crystal  space group  functional  result
Y6C2PTe3  C2/m, monoclinic  DFT-r2SCAN  plasma frequency 2.48 eV; rms Fermi velocity 4.71 ×10⁵ m/s; resistivity times mean free path 40.1 ×10⁻¹⁶ Ω m²; lowest plasma frequency 1.80 eV; highest plasma frequency 2.76 eV; resistivity times mean free path along best axis 33.0 ×10⁻¹⁶ Ω m²
LaYPdZn  Amm2  DFT-r2SCAN  plasma frequency 3.50 eV; rms Fermi velocity 3.46 ×10⁵ m/s; resistivity times mean free path 15.0 ×10⁻¹⁶ Ω m²; lowest plasma frequency 3.07 eV; highest plasma frequency 4.14 eV; resistivity times mean free path along best axis 11.5 ×10⁻¹⁶ Ω m²
Ba3Sr2Au4  C2/m  DFT-r2SCAN  plasma frequency 2.55 eV; rms Fermi velocity 3.90 ×10⁵ m/s; resistivity times mean free path 31.7 ×10⁻¹⁶ Ω m²; lowest plasma frequency 2.41 eV; highest plasma frequency 2.73 eV; resistivity times mean free path along best axis 29.0 ×10⁻¹⁶ Ω m²
Ba2PdNbO6  Fm-3m, cubic  DFT-r2SCAN  plasma frequency 2.67 eV; rms Fermi velocity 5.48 ×10⁵ m/s; resistivity times mean free path 38.1 ×10⁻¹⁶ Ω m²
Sc5IrPt2  Pbam, orthorhombic  DFT-r2SCAN  plasma frequency 2.26 eV; rms Fermi velocity 2.41 ×10⁵ m/s; resistivity times mean free path 26.3 ×10⁻¹⁶ Ω m²; lowest plasma frequency 1.92 eV; highest plasma frequency 2.67 eV; resistivity times mean free path along best axis 22.1 ×10⁻¹⁶ Ω m²
VMnRuRh  F-43m  DFT-r2SCAN  plasma frequency 2.85 eV; rms Fermi velocity 4.38 ×10⁵ m/s; resistivity times mean free path 29.9 ×10⁻¹⁶ Ω m²; spin polarisation of current -27 %
ZrV2Ru5B2  P4/mbm  DFT-r2SCAN  plasma frequency 2.42 eV; rms Fermi velocity 3.46 ×10⁵ m/s; resistivity times mean free path 30.1 ×10⁻¹⁶ Ω m²; lowest plasma frequency 1.38 eV; highest plasma frequency 3.71 eV; resistivity times mean free path along best axis 13.1 ×10⁻¹⁶ Ω m²
MgCo6As2P2  Amm2, orthorhombic  DFT-r2SCAN  plasma frequency 1.44 eV; rms Fermi velocity 1.69 ×10⁵ m/s; resistivity times mean free path 44.7 ×10⁻¹⁶ Ω m²; lowest plasma frequency 0.83 eV; highest plasma frequency 2.12 eV; resistivity times mean free path along best axis 22.6 ×10⁻¹⁶ Ω m²
Hg2Tl7  P-3m1, trigonal  DFT-r2SCAN  plasma frequency 5.61 eV; rms Fermi velocity 9.35 ×10⁵ m/s; resistivity times mean free path 15.4 ×10⁻¹⁶ Ω m²; lowest plasma frequency 5.48 eV; highest plasma frequency 5.67 eV; resistivity times mean free path along best axis 15.1 ×10⁻¹⁶ Ω m²
LaCoSn5  P4/mmm  DFT-r2SCAN  plasma frequency 3.67 eV; rms Fermi velocity 5.57 ×10⁵ m/s; resistivity times mean free path 22.2 ×10⁻¹⁶ Ω m²; lowest plasma frequency 2.89 eV; highest plasma frequency 4.00 eV; resistivity times mean free path along best axis 19.2 ×10⁻¹⁶ Ω m²
Ca3CuAu3  C2/m, monoclinic  DFT-r2SCAN  plasma frequency 3.83 eV; rms Fermi velocity 5.26 ×10⁵ m/s; resistivity times mean free path 19.7 ×10⁻¹⁶ Ω m²; lowest plasma frequency 3.27 eV; highest plasma frequency 4.45 eV; resistivity times mean free path along best axis 17.0 ×10⁻¹⁶ Ω m²
CrMnPt6  P4/mmm, tetragonal  DFT-r2SCAN  plasma frequency 3.41 eV; rms Fermi velocity 2.28 ×10⁵ m/s; resistivity times mean free path 12.1 ×10⁻¹⁶ Ω m²; lowest plasma frequency 2.65 eV; highest plasma frequency 3.73 eV; resistivity times mean free path along best axis 10.2 ×10⁻¹⁶ Ω m²